First-principles data

NbWS3Se in P21/m was studied in HSE06+D3(BJ) (remark: doubtful: it includes the strain energy of another functional's geometry), where its ΔHf equals -1.03 eV per atom.
Mg3Zn3S4Se2 in Cm was studied in r2SCAN, where its ΔHf equals -1.26 eV per atom.
IrAl3 in #63 was studied in vdW-DF2 (remark: doubtful: it includes the strain energy of another functional's geometry), where its ΔHf equals -0.61 eV per atom.
Within SCAN+rVV10, NbW2Ge2Si4 in I4mm (remark: doubtful: it includes the strain energy of another functional's geometry) is found to have a ΔHf of -0.26 eV per atom.
Within HSE06, Ta5Nb3 in #123 (remark: doubtful: it includes the strain energy of another functional's geometry) is found to have a ΔHf of 0.00 eV per atom.
Within GAM, AgInSn in #216 (remark: doubtful: it includes the strain energy of another functional's geometry) is found to have a ΔHf of 0.20 eV per atom.
Within SevenNet-l3i5 (machine-learned potential), Ni3PtAg5 in #44 is found to have a ΔHf of 0.17 eV per atom.
BeZnSe2 in #31 was studied in r2SCAN, where its ΔHf equals -0.87 eV per atom.